Calculated properties

r2SCAN+rVV10 run on Ba2AgO2Br (#166) finished: mh* (ab plane) = 5.0 mₑ, hole effective mass along [001] = 14 mₑ
r²SCAN run on lithium cerium oxide (Li2CeO3) (#65) finished: hole effective mass along the a axis = 0.42 mₑ, effective hole mass parallel to b = 5.5 mₑ, hole effective mass along [001] = 6.3 mₑ